{"compound": "TaNbB₄", "space_group": "Immm, no. 71", "method": "HSEsol+SOC", "remark": "doubtful: it includes the strain energy of another functional's geometry", "energy per atom referenced to the P6/mmm atomic arrangement [meV atom⁻¹]": -1.157}
{"compound": "Cd₂In₃MnS₈", "space_group": "R3̄m, no. 166", "method": "MS2", "DOS within ~0.4 eV of EF [states/eV per atom]": 0.144, "spin polarization P close to the Fermi level [%]": 99.92, "max. atomic spin moment ms [Bohr magnetons]": 3.769}